DFT results

We ran HSE06 on RbCdInI₄Br₂ in No. 5 and found that its alloy formation enthalpy from the P312 parent compounds RbCdInBr₆ and RbCdInI₆ is 0.613 meV atom⁻¹.